Calculated properties

Formula	Symmetry	Method	Result	experiment
La3TaO7	P-1	r2SCAN meta-GGA	energy above the ground-state hull 9 meV atom⁻¹; energy of cohesion 7.24 eV atom⁻¹; crystal density 7.02 g/cm³; formation energy E_f calculated with spin–orbit coupling (SOC) -3.637 eV atom⁻¹	-
LiGeBO4	No. 82	r2SCAN meta-GGA	energy above the ground-state hull 0.0 meV atom⁻¹; energy of cohesion 5.55 eV atom⁻¹; crystal density 3.67 g/cm³	-
K2HgSnSe4	No. 121	r2SCAN+rVV10	energy above the ground-state hull 0.0 meV atom⁻¹; energy of cohesion 2.99 eV atom⁻¹; crystal density 5.28 g/cm³; formation energy E_f calculated with spin–orbit coupling (SOC) -0.879 eV atom⁻¹	K2HgSnSe4 (tetragonal): density = 5.237 g/cm³ (calculated from X-ray cell)
CH4LiN3	No. 14	r2SCAN+rVV10	energy above the ground-state hull 10 meV atom⁻¹; energy of cohesion 4.11 eV atom⁻¹; crystal density 1.54 g/cm³	-